Computed values

| Compound | Symmetry | Case | Method | Vacuum work function [eV] |
|---|---|---|---|---|
| Mg2MnNi3 (10-10) | P6_3/mmc, hexagonal | 4.2 Å film | GGA-PBEsol | 3.91 |
| Hf3PdNi2Al3 (10-10) | P-62m, hexagonal | 18.0 Å film | HSE12 | 4.01 |